## pyrite-type CdS2 (space group Pa-3, cubic)
HSE06@PBE results
calculated VBM–CBM gap: 2.2 eV

## Sc2InAl2N5 (space group R3m), Zn substituting for In, 1 in 4
r²SCAN+rVV10+SOC results
remark: doubtful: it includes the strain energy of another functional's geometry
substitutional energy: 0.8 eV

## Cu2InAlO4 (space group P-3m1), (10-10) surface, 8.0 Å film
MACE-MPA-0+D3(BJ) (machine-learned potential) results
surface energy: 0.9 J/m2

## (100) CuLaOSe surface (space group P4/nmm, tetragonal), 8.0 Å film
HSE03 results
calculated lowest direct bandgap: 2.273 eV
experiment: bulk CuLaOSe (ZrCuSiAs type, P4/nmm): band gap 2.8 eV

## In3Ga2AlAs6 (space group P-4m2), Si substituting for As (site 2 of 3), 1 in 12
DFT-LDA results
substitutional energy: 1.4 eV

## (110) zinc-blende AlAs surface (space group F-43m, cubic), 10.0 Å film
r²SCAN results
electron affinity χ: 4.5 eV
experiment: AlAs (F-43m): electron affinity 3.5 eV (approximate value)

## LiI (space group Fm-3m), (001) surface, 14.8 Å film
RPBE results
calculated VBM–CBM gap: 4.5 eV
experiment: bulk LiI (rock salt, Fm-3m): band gap 6.1 eV (mostly low-temperature values)

## WMoS4 (space group Cm)
PBE+D3(BJ) results
volume per atom: 17 A^3/atom

## W2Si3Ge (space group Amm2, orthorhombic)
r²SCAN+rVV10 results
remark: doubtful: it includes the strain energy of another functional's geometry
E_form: -0.2 eV/atom

## Ga5AsSb4 (space group I-4m2)
GGA-PBE results
incompressibility: 48 GPa

## (010) Al2CuNi surface (space group Cm, monoclinic), 8.7 Å film
BLYP results
calculated VBM–CBM gap: 0.0 eV

## WMo (space group Cmmm), (100) surface, 6.3 Å film
GGA-PBEsol results
density of states within about 0.2 eV of the Fermi energy: 1.255 states/eV per atom